compound & space group & case & theory & remark & result \\
\hline
β-silicon nitride & - & C-O pair (C$_{Si}$–O$_{N}$), charge 0, spin 1/2, on the N site with 3 Si at a mean 1.73 Å, about Cs symmetry, nucleus: Si with 4 N at 1.72 to 1.77 Å, 2.79 Å from the atom with the most spin, mean of 2 alike & HSE06 & the isotropic part lacks core polarization & isotropic ²⁹Si hyperfine parameter A$_{iso}$ -3.79 MHz; silicon-29 dipolar hyperfine coupling constant (A∥ − A$_{iso}$)/2 -1.25 MHz \\
a single Mo adatom on one layer of pseudomorphic Pd on Mo(110) & - & - & RPBE & the same calculation in r2SCAN+rVV10 missed its lab check on metal adatoms; functionals disagree on its spin; the added element's arrangement is assumed & adsorption energy relative to the free atom (negative = bound) -2.220 eV \\
NF$_3$ on amorphous InGaZnO$_4$ with 6.9 OH/nm² & - & undissociated, 0.86 molecules/nm² & r2SCAN+rVV10 & one small patch, and a learned potential made the glass; the surface is metastable, as it has a lower form; at best metastable, as a reacted form is lower in r2SCAN+rVV10 & surface deformation energy 0.00 eV; ΔE$_{def}$ of the adsorbate 0.01 eV; adsorbate-surface interaction energy E$_{int}$ at the adsorbed geometry -0.39 eV; nonlocal vdW term of the adsorption energy -0.21 eV; zero-point energy change upon adsorption (ΔZPE) 0.02 eV; highest harmonic vibrational frequency of the adsorbate 1051 cm⁻¹ \\
Al$_2$O$_3$ with an amorphous structure & - & reaction Al-O + NH3 → Al-NH2 + H-O of one molecule with one Al-O bond, attack on the Al of an AlO5 unit at one 1.83 Å bond chosen for a low saddle point, leaving O shared by 3 Al at 118° and 148° to that bond & rev-vdW-DF2 on r2SCAN+rVV10 geometries & not checked against measurements; a learned potential made the glass; other bonds change too; the search is unsure in glasses with a metal; includes a lasting rearrangement of the glass & E(pre-reaction complex) − E(empty glass) − E(free molecule) -0.29 eV \\
the reaction Ru(EtCp)(dmpd)* + O* → Ru(dmpd)* + cyclo[C(CH2CH3)(O)CHCHCHCH]* on Ru(10-15) & - & dmpd: 2,4-dimethylpentadienyl & r2SCAN+rVV10//rev-vdW-DF2 & this method puts whole depositions too far uphill & reaction energy with each species adsorbed separately -0.49 eV \\
zinc-blende GaAs & F-43m & P on As's site next to a vacancy of As, in the lowest form on its migration path & PBEsol & the same calculation in r2SCAN missed its lab check & relaxation volume for q = -1, E$_F$ at the VBM -33.6 Å3; relaxation volume in charge state -1 with the Fermi level at the conduction band minimum -50.7 Å3 \\
gas-phase reaction HfCpCl3 + B(OH)(OSiH3)2 → Hf(OB(OSiH3)2)Cl3 + CpH & - & second reactant: a molecular model of boron's hydroxyl; surface modeled: silica & transition-state theory with Eckart tunneling on PW6B95-D3(BJ)//ωB97X-D3(BJ) & not checked against measurements; another of the model's groups binds in the highest saddle, which may lie too low; part of the path wasn't followed, so the barrier may be higher & log10 of the bimolecular rate constant in cm³/(molecule·s) at 100 °C (high-pressure limit) -27.1; log10 of the bimolecular rate constant in cm³/(molecule·s) at 200 °C (high-pressure limit) -25.0; log10 of the bimolecular rate constant in cm³/(molecule·s) at 300 °C (high-pressure limit) -23.6; log10 of the bimolecular rate constant in cm³/(molecule·s) at 400 °C (high-pressure limit) -22.5 \\
lutetium and niobium co-doped o-Hf$_{0.5}$Zr$_{0.5}$O$_2$ (Pbcn), dopant contents 12.5% Lu and 12.5% Nb of cation sites & - & 0 GPa, Hf$_{12}$Zr$_{12}$Lu$_4$Nb$_4$O$_{64}$ quasirandom supercell, single configuration & r2SCAN+rVV10 & not checked against measurements & total energy relative to the ferroelectric orthorhombic phase (Pca21) 68.3 meV per formula unit \\
gas-phase ligand exchange Rh(acac)3 + AlH3 → RhH(acac)2 + AlH2(acac) & - & acac: acetylacetonate & r2SCAN-D4//ωB97X-D3(BJ) & not checked against measurements & heat of reaction ΔH at 298 K -182.4 kJ/mol \\
amorphous In-Ga oxide (In:Ga = 3:1) & - & In atom (bonded to 6 O; to 5 O without the defect; 3.90 Å from the defect) at an O vacancy (charge 0; the missing O was bonded to 3 In; nearest metals In at 1.7 Å, In at 2.0 Å, In at 2.1 Å, In at 3.7 Å and In at 3.7 Å) & LAK on r2SCAN geometries & such values missed their lab check, which had only other elements; a learned potential made the glass; the structure isn't a minimum in HSE06; it may ionize in a larger cell & QCC C_Q for In-115 -418 MHz \\
gas-phase dissociative ionization e⁻ + SnMe2(OMe)2 → SnMe(OMe)2⁺ + CH3 + 2 e⁻ & - & - & B2GP-PLYP-D3(BJ)//ωB97X-D3(BJ) & not checked against measurements & thermochemical reaction threshold ΔE(0 K) 9.77 eV \\
the reaction CH2CCHCCH2* → CH2CCHCCH* + H* on Si-terminated PtSi(011) (axes b < a < c) & - & - & harmonic transition-state theory on RPBE//rev-vdW-DF2 & - & log10 of the rate constant of the forward reaction in s⁻¹ at 200 °C -2.1; log10 of the rate constant of the forward reaction in s⁻¹ at 300 °C 0.4; log10 of the rate constant of the forward reaction in s⁻¹ at 400 °C 2.1; log₁₀(k_−1/s⁻¹), reverse step, per site with θ = 1 for each reacting adsorbate, T = 300 °C -3.7 \\
alpha-quartz silica & P3$_2$21, no. 154 & Mg-Sn pair (Mg$_{Si}$–Sn$_{Si}$), total spin moment of 1 μB in the -1 charge state and 0 μB in the -2 charge state, with a metastable structure in the -2 charge state & HISS & such values missed their lab check & Franck–Condon relaxation energy in charge state -1 after a vertical transition from charge state -2 1.42 eV; Huang–Rhys factor on the q = -1 potential energy surface, starting from the q = -2 structure 73; ħω_eff, charge state q = -1, along the -1/-2 configuration coordinate 16 meV; Franck–Condon relaxation energy in charge state -2 after a vertical transition from charge state -1 1.77 eV; Huang–Rhys factor on the q = -2 potential energy surface, starting from the q = -1 structure 110; ħω_eff, charge state q = -2, along the -1/-2 configuration coordinate 13 meV \\
dissociative electron attachment to gas-phase YH$_2$ yielding YH⁻ + H & - & - & r2SCAN-D4//ωB97X-D3(BJ) & not checked against measurements & thermochemical reaction threshold ΔE(0 K) 2.19 eV \\
gas-phase dissociation RhCp(py) → RhCp + pyridine & - & py: pyridine & r2SCAN-D4//ωB97X-D3(BJ) & not checked against measurements & D_0 2.29 eV \\
gas-phase ion-pair formation e⁻ + TiF(NMe2) → TiF⁺ + NMe2⁻ + e⁻ & - & - & r2SCAN-D4//ωB97X-D3(BJ) & not checked against measurements & thermochemical reaction threshold ΔE(0 K) 10.22 eV \\